First-principles data

* Ni3AgSn3 (space group Cm, no. 8), (010)-oriented surface, 8.2 Å film: r2SCAN+rVV10 D(E) averaged from about 0.2 eV below to about 0.2 eV above EF 0.603 states/eV per atom
* Sc3SiTe2 (space group C2/m), P substituting for Te (site 2 of 3), 1 in 12: r2SCAN meta-GGA length of lattice vector a 7.025 angstrom, lattice parameter b 12.10 angstrom, cell parameter along the c axis 7.047 angstrom, average distance from the impurity site to the 6 nearest atoms 2.765 angstrom, change in cell volume per atom -1.650 %
* MgPd4As2 (space group P1, no. 1), neutral palladium self-interstitial (Pd_i), 28-atom cell: DFT (PBEsol) displacement d_max of the most displaced host atom 1.110 angstrom
* Nb4TeS7 (space group P3m1): LAK (remark: doubtful: it includes the strain energy of another functional's geometry) energy relative to the composition-weighted average of NbTe2 and NbS2 in their P-3m1 forms 6.457 meV per atom
* CaMnGe2O7 (space group C2, no. 5), fluorine at the oxygen position (F_O) (site 2 of 4), 1 in 21: HSE06 hybrid DFT computed maximum gap around the Fermi energy 2.754 eV, computed electronic gap between occupied and empty levels 2.754 eV, total spin moment ms of the cell 10 μ_B, highest spin magnetic moment among all atomic sites 3.468 μ_B
* Nb2Co2Cu (space group P4/mbm, no. 127): PET-OMat-S (machine-learned potential) c44 85.67 GPa, Γ-point frequency of the computational cell's topmost phonon branch 303.6 cm-1, Hill-averaged Poisson ratio 0.358, polycrystalline longitudinal sound velocity 5.544 km/s, transverse acoustic velocity vT in polycrystalline form 2.605 km/s, θD^el 360.4 K
* Co4PtNi8 (space group C2/m, no. 12): SevenNet-0 (machine-learned potential) E_f 0.0 eV atom⁻¹
* RhPdCuIn (space group F-43m), Ru substituting for Rh, 1 in 8: WC (remark: doubtful: it includes the strain energy of another functional's geometry) substitution energy E_sub 1.4 eV
* GaAl2P3 (space group P31m, no. 157), (10-10)-oriented surface, 5.8 Å film: r2SCAN+D3(BJ)-ATM ionisation energy 6.0 eV
* Sc3AuGa2 (space group P4/mmm, no. 123), (110)-oriented surface, 4.8 Å film: DFT (PBEsol) (remark: doubtful) D(E) averaged from about 0.2 eV below to about 0.2 eV above EF 1.178 states/eV per atom
* Rb2AgBr3 (space group Pnma, no. 62), neutral bromine vacancy (V_Br) (site 2 of 3), 48-atom cell, from the pure elements: HSE06 hybrid DFT (remark: doubtful: it includes the strain energy of another functional's geometry) defect formation enthalpy ΔHf 4.2 eV
* MgTi2O4 (space group I4_1/amd, no. 141), manganese at the titanium position (Mn_Ti), 1 in 8: r2SCAN meta-GGA length of lattice vector a 6.022 angstrom, cell parameter along the c axis 8.498 angstrom, average distance from the impurity site to the 6 nearest atoms 2.152 angstrom, change in cell volume per atom 0.938 %
* CrAl (space group P4/nmm, no. 129): DFT-LDA D(E) averaged from about 0.2 eV below to about 0.2 eV above EF 0.550 states/eV per atom, average electron speed at the Fermi level 3.343 10⁵ m/s
* AuNiSb (space group F-43m, no. 216): HISS+SOC D(E) averaged from about 0.2 eV below to about 0.2 eV above EF 0.366 states/eV per atom, average electron speed at the Fermi level 11.07 10⁵ m/s
* ordered Hf0.5Zr0.5Cu3 (space group R-3, no. 148): MACE-MPA-0 (machine-learned potential) (remark: without LO-TO splitting) highest optical phonon frequency at Γ 214 cm-1
* Au6Ag5In, thin (001)-oriented layer, about 12 Å thick ({110} on the underlying tetragonal axes): SG4 (remark: doubtful) D(E) averaged from about 0.2 eV below to about 0.2 eV above EF 0.332 states/eV per atom
* ScTi2Fe3 (space group P4/mmm, no. 123), tantalum at the titanium position (Ta_Ti), 1 in 8: r2SCAN meta-GGA length of lattice vector a 2.985 angstrom, cell parameter along the c axis 9.069 angstrom, average distance from the impurity site to the 8 nearest atoms 2.554 angstrom, change in cell volume per atom 0.972 %
* MgCd2Hg4Te7 (space group P1, no. 1), indium at the cadmium position (In_Cd) (site 2 of 2), 1 in 4: r2SCAN meta-GGA computed maximum gap around the Fermi energy 0.229 eV, computed electronic gap between occupied and empty levels 0.000 eV
* BaPbTa2O6 (space group P4/mmm, no. 123): DFT (PBEsol) computed energy band gap 0.0 eV
* pyrite-type SiN2: r2SCAN meta-GGA atomic volume 7 Å³ per atom
* ScMnGe (space group P4/nmm), (001) surface, 6.7 Å film: PBEsol+SOC work function Φ 3.2 eV
* Fe9CoPt2 (space group P4/mmm, no. 123), zinc at the iron position (Zn_Fe) (site 1 of 4), 1 in 18: r2SCAN meta-GGA D(E) averaged from about 0.4 eV below to about 0.4 eV above EF 0.537 states/eV per atom, spin polarization ratio near the Fermi energy -50.34 %, total spin moment ms of the cell 54.19 μ_B, highest spin magnetic moment among all atomic sites 3.101 μ_B
* MnTeMoO6, nitrogen at the oxygen position (N_O) (3-fold site) in a sheet, 1 in 24: HSE06 hybrid DFT (remark: not the ground state; doubtful) computed maximum gap around the Fermi energy 1.273 eV
* TaSi2 (space group P3_112, no. 151), gold at the tantalum position (Au_Ta), 1 in 9: SCAN+rVV10 D(E) averaged from about 0.4 eV below to about 0.4 eV above EF 0.289 states/eV per atom
* Zr5Se3S (space group Cm): DFT (PBEsol) atomic volume 21 Å³ per atom
* CuMoO4-III, ruthenium at the molybdenum position (Ru_Mo), 1 in 4: r2SCAN+rVV10 (remark: not the ground state; doubtful: it includes the strain energy of another functional's geometry) substitution energy E_sub 5.3 eV
* AlB2-type CrB2, scandium at the chromium position (Sc_Cr), 1 in 8: r2SCAN meta-GGA length of lattice vector a 2.991 angstrom, cell parameter along the c axis 3.119 angstrom, average distance from the impurity site to the 12 nearest atoms 2.370 angstrom, change in cell volume per atom 2.896 %
* HfRhPdSn (space group F-43m, no. 216), (110)-oriented surface, 4.6 Å film: PET-OMAD-S (machine-learned potential) surface energy σ 1.2 J/m2
* LaZn2GeC (space group Cmcm): DFT (PBEsol) E_f -0.1 eV atom⁻¹
* ordered Hf0.75Ti0.25Se1.5Te0.5 (space group P2/m, no. 10), iodine at the selenium position (I_Se) (next to 3 Hf), 1 in 24: rev-vdW-DF2 (remark: doubtful: it includes the strain energy of another functional's geometry) substitution energy E_sub 0.2 eV
* La2FeGe4 (space group Amm2, no. 38), (010)-oriented surface, 8.7 Å film: HSE06 hybrid DFT (remark: doubtful) work function Φ 3.9 eV
* Zr2Nb2WC5 (space group Cm), neutral Zr vacancy (site 1 of 2), 30-atom cell: HSE06 hybrid DFT D(E) averaged from about 0.4 eV below to about 0.4 eV above EF 0.202 states/eV per atom